Computed values

[LDA] tetragonal Zr₅C₂N₃(110) surface [I4/mmm], 4.6 Å thick film: electron work function = 2.97 eV
[LDA] hexagonal Al₃Co(0001) surface [P6₃/mmc], 15.0 Å thick film: electron work function = 3.78 eV
[N12] ZnSr₂Ba, slab model of the (110) surface, ≈8-Å-thick layer with the outermost Ba substituted by La, indices in the ordered crystal's lattice basis: electron work function = 2.48 eV
[HSE06] MgRh2 [P63/mmc], (10-10) surface, 4.4 Å film: electron work function = 4.09 eV
[HSE06] Ca6GaAl, (100) film, about 13 Å thick ({110} on the underlying tetragonal axes) (remark: doubtful: this k-mesh is coarse for a metal): electron work function = 2.98 eV
[PBEsol] CrFeSi [F-43m], (110) surface, 5.6 Å film: electron work function = 4.82 eV
[rMS-RPBEl] SnPtSc, slab model of the (110) surface, approximately 9 Å thick: electron work function = 3.66 eV
[SG4] tetragonal Al₄CuNi₂Pt(110) surface [P4mm], 6.2 Å thick film: electron work function = 4.73 eV